r2SCAN on HSE06 geometries run on tetragonal SrTiO3 [I4/mcm], sodium–scandium defect pair (Na(Sr)–Sc(Ti)), charge -1, spin 1/2, about C1 symmetry, nucleus: Ti with 6 O at 1.86 to 2.07 Å, 2.05 Å from the atom with the most spin (remark: this charge is never the stable one; some of the distortion may be the host's own) finished: quadrupole coupling constant eQV_zz/h for titanium-47 = -27.9 MHz, atomic spin population (Voronoi partitioning) = -0.027 electrons